Calculated properties

B–O bond scission by HF(aq) in the BF2-OSi(OH)3 cluster model of borosilicate glass, associative pathway, 3 additional explicit waters, etchant concentration 1 mol/L by DLPNO-CCSD(T)/CBS//B3LYP-D4 plus ωB97M-V/SMD solvation (remark: this method missed its lab check; no saddle was found, so a constrained structure stands in for it) -> ΔG‡ of the second TS (B–O scission with H transfer, 25 °C) measured from the separated reactants 35.2 kJ mol⁻¹